Calculated properties

Crystal & Space group & System & Method & Result \\
\hline
Fe5Ge3 & P63/mcm & Co substituting for Fe (8-fold site), 1 in 20 & r2SCAN meta-GGA & density of states within about 0.4 eV of the Fermi level 0.692 states/eV per atom; spin polarisation near the Fermi level -55.33 %; largest spin moment on one atom 2.824 μB \\
intermetallic Ba$_{2}$SrZn & P4/mmm & neutral antisite Sr on the Ba sublattice, 32-atom cell & DFT-LDA & density of states within about 0.4 eV of the Fermi level 0.938 states/eV per atom \\
CaFe2Si2 & I4/mmm & neutral Fe vacancy, 25-atom cell & r2SCAN meta-GGA & density of states within about 0.4 eV of the Fermi level 0.563 states/eV per atom; spin polarisation near the Fermi level -5.42 %; net spin moment of the cell 18.05 μB; largest spin moment on one atom 2.272 μB \\
intermetallic Ta$_{2}$WAl & P4/mmm & - & r²SCAN+SOC & density of states within about 0.4 eV of the Fermi level 0.506 states/eV per atom \\
Sr2Pt6BSb & R-3m & P substituting for B, 1 in 4 & BEEF-vdW & density of states within about 0.4 eV of the Fermi level 0.432 states/eV per atom \\
MoTaCN & P$\bar{3}$m1 & P substitutional on C, 1 in 8 & WC & density of states within about 0.4 eV of the Fermi level 0.337 states/eV per atom \\
intermetallic Zr$_{4}$CoPd & P4/mcc & - & DFT (PBEsol) & density of states within about 0.4 eV of the Fermi level 1.131 states/eV per atom \\
intermetallic NbW$_{7}$ & P4/mmm & Hf substitutional on Nb, 1 in 4 & optB88-vdW & density of states within about 0.4 eV of the Fermi level 0.421 states/eV per atom \\